{"formula": "FeBr4", "sg": "Cmmm, orthorhombic", "xc": "rVV10", "crystal density [g cm⁻³]": 4.805, "average distance from each atom to its closest neighbor [Å]": 2.416, "unit-cell edge length a [Å]": 8.102, "lattice parameter b [Å]": 8.772, "c lattice constant [Å]": 3.652, "first-shell ⟨d⟩ at the Br site [Å]": 2.445}
{"formula": "PbSe", "sg": "P3m1, trigonal", "measured": "PbSe (cubic, Fm-3m): density 8.15 g/cm³", "xc": "r2SCAN+rVV10", "crystal density [g cm⁻³]": 7.741, "average distance from each atom to its closest neighbor [Å]": 2.889, "unit-cell edge length a [Å]": 4.147, "c lattice constant [Å]": 4.122, "average distance from the Pb site to its 3 nearest neighbors [Å]": 2.889}
{"formula": "ZrPbTe", "sg": "P4/nmm", "xc": "GGA-PBEsol", "crystal density [g cm⁻³]": 9.441, "average distance from each atom to its closest neighbor [Å]": 2.997, "unit-cell edge length a [Å]": 4.148, "c lattice constant [Å]": 8.711, "average distance from the Pb site to its 8 nearest neighbors [Å]": 3.039}
{"formula": "HfRb2Br6", "sg": "I4/m, tetragonal", "xc": "GGA-PBEsol", "crystal density [g cm⁻³]": 4.605, "average distance from each atom to its closest neighbor [Å]": 2.818, "unit-cell edge length a [Å]": 7.461, "c lattice constant [Å]": 10.74, "average distance from the Hf site to its 6 nearest neighbors [Å]": 2.600}